Simulation summary

DFT (r2SCAN) run on ferroelectric orthorhombic hafnium oxide, yttrium replacing hafnium (YHf), x_Y = 12.5% finished: net magnetic moment of the simulation cell (spin only) = 1 μB, maximum local spin moment = 0.209 μB
r2SCAN+D3(BJ) run on wurtz-stannite MgCu2SiSe4, rhenium replacing silicon (ReSi), sublattice concentration 1/4 finished: net magnetic moment of the simulation cell (spin only) = 1 μB, maximum local spin moment = 0.554 μB